According to r²SCAN, SrPb3 [R-3m, #166] has a magnetic moment of 0.0 Bohr magnetons per atom. At the Boltzmann equation in PET-MAD, on a structure that the potential relaxed and DFT didn't level, CsNaMgBr3Cl [Pmc21, #26] (temperature: 300) shows a MLIP-BTE ⟨κ_lat⟩ at 300 K of 0.52 W/m-K, a MLIP-BTE lattice thermal conductivity κL in the best-conducting direction at 300 K of 0.88 W/m-K, a lowest directional lattice thermal conductivity at 300 K from the Boltzmann transport equation with a machine-learning interatomic potential of 0.33 W/m-K, a κL anisotropy (max/min) at 300 K from the phonon BTE with an ML potential of 2.65, an average lattice thermal conductivity without isotope scattering at 300 K from the Boltzmann transport equation with a machine-learned interatomic potential of 0.52 W/m-K and an average phonon broadening relative to mode frequency at 300 K from the BTE with a machine-learning force field of 7.81 %. According to PBE0, Ba5Si8O21 [C2/c, #15] has a theoretical band-gap energy of 7.0 eV. At the PBEsol level, Ti2VC3 [P63/mmc, #194] shows a cell volume per atom of 9 Å³ per atom. According to r²SCAN, the (001) InZrF5 surface [Cmce, #64] has a surface energy of 0.3 J m⁻². According to r²SCAN, the (100) Ra2Sr4Ge3N4 surface [Ccce, #68] has an E_vac − E_VBM of 2.1 eV. According to r2SCAN+U, TaW3O12(NO2) [C2, #5] has a theoretical density of 5.82 g/cc. At the r²SCAN level, RbTe2O6 [P63mc, #186] shows a ΔEf of -1.3 eV/atom. According to r²SCAN, FeCo2Ni3Pt3 [Pmmm] has a cell volume per atom of 13 Å³ per atom. At the r²SCAN level, the (110) surface of Zr3GaN [Pm-3m] shows a vacuum work function of 3.0 eV. According to an independent-particle absorption spectrum (r2SCAN+rVV10, shifted to HSE06's gap), Cd11Ge2Te11 [Pmm2, #25] has a theoretical blueshift of the optical absorption onset from the electronic band gap of 0.15 eV, a birefringence (λ = 589 nm) of 0.273 and a 589 nm refractive index of 3.22. According to AMSET without the carriers' screening of phonons (r2SCAN's bands fitted to HSE06's, with spin-orbit coupling), RbBaYWO6 [P4/nmm, #129] has a Fröhlich scattering fraction for electrons in the impurity-free crystal at 900 K of 100 %, a ratio of the maximum n-type power factor along the best axis to the worst-axis power factor at the same carrier concentration (AMSET, 900 K) of 1.2, an n-type PF_max at 900 K (AMSET, best axis) of 8.8 μW/(cm K²), an n-type electrical conductivity from AMSET at a carrier density of 10¹⁹ cm⁻³ and T = 900 K of 4 S/cm and an electron drift mobility μ computed using AMSET at a carrier density of 10¹⁹ cm⁻³ and 900 K of 3 cm2/V·s. At the r²SCAN level, Os4AlSi3 [P4/mmm, #123] shows an RMS Fermi velocity vF,rms of 7.73 10⁵ m/s, a plasma frequency ωp along a of 6.19 eV, a Drude plasma frequency for E ∥ b of 6.19 eV and a ħω_p,c of 5.52 eV. According to optB86b-vdW, ReB2-type WB2 [P63/mmc] has a theoretical density of 11.89 g/cc, an energy above the convex hull of competing phases of -51 meV atom⁻¹ and a D(EF) of 0.11 per eV per atom. As measured, WB2 (hexagonal) has a density of 12.75 g/cm³. According to Boltzmann equation in r2SCAN+U, Lu2CrSbO7 [Imma, #74] (temperature: 300) has a mean relative phonon linewidth at 300 K (r2SCAN+U) of 5.1 % and a coherence fraction κC/κL at 300 K (r2SCAN+U, BTE) of 27.54 %. According to r²SCAN, CaAl9Bi2Sb7Te [R3m, #160] has a modulus of rigidity of 30 GPa and an elastic modulus of 74 GPa. At the phonons alone in r2SCAN, at 300 K level, Ti2AlC [P4/nmm] shows an electron MFP at 300 K (r²SCAN, incl. SOC correction if any) of 6.2 nm and a r2SCAN electron-phonon resistivity at 300 K, SOC-corrected where applicable of 29.61 μΩ-cm. According to a learned potential, on a structure that the potential relaxed and DFT didn't, HgIn2S3I2 [C2, #5] has an equilibrium volume V0 from ML force field relaxation only (no DFT relaxation) of 29.69 Å³ per atom, an energy of formation ΔEf from a machine-learned interatomic potential at the geometry optimized with that potential rather than DFT of -0.553 eV/atom and a MLP-predicted formation energy with respect to competing phases for a structure relaxed by the MLP only, without DFT of 54 meV atom⁻¹. At the Meep, on r2SCAN level, D022 TaNi3 [I4/mmm] shows a 193 nm extinction ratio as a wire-grid polarizer of 14.7 dB and a TM transmittance of the wire-grid polarizer at 193 nm of 31 %. According to HSE06, HfTiO4 (hafnium titanate) [Pca21, #29] has a theoretical minimum vertical gap between the valence and conduction bands of 4.28 eV and a theoretical band gap including spin-orbit coupling of 4.21 eV. As measured, HfTiO4 (orthorhombic, Pbcn) has an optical gap of 3.42 eV (nanostructure, nanocrystalline sputtered film, allowed indirect transition, optical transmission). At the r2SCAN+rVV10 level, the (10-2) Bi2Br5Cl surface [Pm, #6] (remark: perhaps lowered by a distortion) shows a surface energy of 0.2 J m⁻². According to r2SCAN+rVV10, TlBi [P21/m] has a theoretical density of 11.08 g/cc, a cohesive energy (E_coh) of 2.45 eV/atom and a D(EF) of 0.497 per eV per atom. According to r²SCAN, TmY7Ac8O24 [P-1, #2] (remark: without LO-TO splitting) has a top zone-centre optical mode of 615 cm⁻¹. At the HSE06 level, Cu2InGaO4 [P-3m1, #164] shows a magnetic moment of 0.0 Bohr magnetons per atom.